Simulation summary

rhombohedral NaInSe₂(101̄4)/defect chalcopyrite ZnIn₂Se₄(100) stack / r2SCAN+rVV10 with HSE06 band edges / valence-band offset (NaInSe₂ minus ZnIn₂Se₄): 1.25 eV / conduction-band offset (NaInSe₂ minus ZnIn₂Se₄): 1.22 eV
orthorhombic SiS₂(100) on hexagonal AlN(112̄0) / r2SCAN+rVV10 / W_sep: 0.335 J m-2 / closest atomic contact across the interface: 2.53 Å / interfacial dipole: -0.875 eV
face-centered cubic Al(100) on tetragonal BaNb₄O₆(001) / r2SCAN+rVV10 / W_sep: 1.21 J m-2 / closest atomic contact across the interface: 1.95 Å / CPD: 1.21 eV
I4/mmm WSi2(001) on Pnma Ca3AsN(001), fit 2 / r2SCAN+rVV10 (remark: this method failed a lab check: work of separation) / W_sep: 1.17 J m-2